[PBEsol on rescaled r2SCAN geometries] NbAs in I4_1md, tetragonal, free-standing 1.77 nm thick (001) film, asymmetric slab of 12 atomic layers, ordered N adlayer (8.3 atoms/nm²) on the Nb-terminated top surface, 300 K, transport along the higher-conductivity in-plane <100> direction (remark: not checked against measurements): ballistic conductance per width (Fermi level shifted by -0.2 eV) = 9.81 G₀/nm, ballistic conductance per width (Fermi level shifted by -0.1 eV) = 9.46 G₀/nm, ballistic conductance per width (Fermi level shifted by +0.1 eV) = 5.36 G₀/nm, ballistic conductance per width (Fermi level shifted by +0.2 eV) = 4.73 G₀/nm
[DFT-LDA] scandium-doped TiO2 anatase with interstitial hydrogen (1 Sc in place of Ti and 1 H_int in 16 formula units), lowest-energy config. found, stress = 0, SG Pm, ideal anatase axes a ≤ b (remark: the same calculation in PBEsol on the r2SCAN+rVV10 structure missed its lab check): optical permittivity along a = 6.71, optical permittivity along b = 6.50, optical permittivity along c = 6.04
[ωB97M-V/SMD//B3LYP-D4 with 12 explicit outer waters plus a DLPNO-CCSD(T) correction found without them] the aqueous equilibrium [Cd(H2O)7]²⁺ ⇌ [Cd(OH)(H2O)5]⁺ + H2O + H⁺ (remark: the same calculation in ωB97M-V/SMD missed its lab check; the method's mean absolute error on like measurements is 1.9 log units): pKa at 25 °C = 7.0
[HSE06-D3//r2SCAN+rVV10] AlMe3 adsorbed on α-quartz SiO2(0001) with 9.7 geminal silanols per nm², coverage 0.70 per nm², intact (remark: the same calculation in r2SCAN+rVV10 missed its lab check; counts from the monomer, though the vapour can be largely dimers): adsorption energy (negative if bound) = -1.01 eV